Simulation summary

When the reaction [C4H10N]H* + Hf(NMe2)4 → [C4H10N]Hf(NMe2)3* + HNMe2 (Hf(NMe2)4 = tetrakis(dimethylamido)hafnium) at a full inhibitor layer of butylamine (bound by BuNH2 → C4H11N*; 1.7 per nm²) on a-Si3N4 with 4.3 NH2/nm² and 4.3 NH/nm² (lateral cell area 1.16 nm², under 10 Pa of gas) is calculated with transition-state theory on optB88-vdW//r2SCAN+rVV10 (remark: not checked against measurements; an unconfirmed saddle; its edge-sharing tetrahedra may be unusually reactive; one patch of a glass that a learned potential made; other bonds change too; the slab has a lower form; with estimated vibrations), the log10 of the net rate per site in s⁻¹ at 150 °C, ignoring competing reactions is -0.5, the log10 of the net rate per site in s⁻¹ at 250 °C, ignoring competing reactions is -1.7 and the log10 of the net rate per site in s⁻¹ at 350 °C, ignoring competing reactions is -2.6.
We ran transition-state theory on rev-vdW-DF2//r2SCAN+rVV10 on the reaction Hf(NMe2)4 → HfC8H24N4(H)* (in which the surface's O-H bond parts, with what it took from the surface in brackets; Hf(NMe2)4 = tetrakis(dimethylamido)hafnium) at a full inhibitor layer of pyrrole (bound by pyrrole + OH* → C4H4N* + H2O; 3.3 per nm²), less one molecule per cell, on amorphous HfO2 surface bearing 6.7 OH groups per nm² (lateral cell area 1.19 nm², under 10 Pa of gas) (remark: not checked against measurements; a product has no bond to the surface, and might desorb; from a constrained structure, not a true saddle; one patch of a glass that a learned potential made; the product can fall back, so it assumes a further step that takes 1 s; with estimated vibrations) and found that its log10 of the net rate per site in s⁻¹ at 150 °C, ignoring competing reactions is -3.2, its log10 of the net rate per site in s⁻¹ at 250 °C, ignoring competing reactions is -6.5 and its log10 of the net rate per site in s⁻¹ at 350 °C, ignoring competing reactions is -8.8.
When the reaction MoCl5 → MoCl4* + Cl* at a full inhibitor layer of HCOOH (bound by HCOOH + OH* → CHO2* + H2O; 4.5 per nm²), less one molecule per cell, on amorphous Al2O3 with 7.2 OH per nm² (1.11 nm² cell, gas at 10 Pa) is calculated with transition-state theory on r2SCAN+rVV10 (remark: not checked against measurements; from a constrained structure, not a true saddle; one patch of a glass that a learned potential made; the product can fall back, so it assumes a further step that takes 1 s; the slab has a lower form; with estimated vibrations), the log10 of the net rate per site in s⁻¹ at 250 °C, ignoring competing reactions is -20.2, the log10 of the net rate per site in s⁻¹ at 400 °C, ignoring competing reactions is -17.8 and the log10 of the net rate per site in s⁻¹ at 550 °C, ignoring competing reactions is -17.1.
When the reaction RuO4 → RuO3* + O* at a full inhibitor layer of HCOOH (bound by HCOOH → CHO2* + ½ H2; 6.7 per nm²), less one molecule per cell, on clean Cu(111) (lateral cell area 1.48 nm², under 10 Pa of gas) is calculated with transition-state theory on optB88-vdW//r2SCAN+rVV10 (remark: not checked against measurements; from a constrained structure, not a true saddle; its electronic state is in doubt; the inhibitors move aside, over an unknown barrier; the product can fall back, so it assumes a further step that takes 1 s; with estimated vibrations), the log10 of the net rate per site in s⁻¹ at 150 °C, ignoring competing reactions is 0.1, the log10 of the net rate per site in s⁻¹ at 250 °C, ignoring competing reactions is 0.3 and the log10 of the net rate per site in s⁻¹ at 350 °C, ignoring competing reactions is 0.4.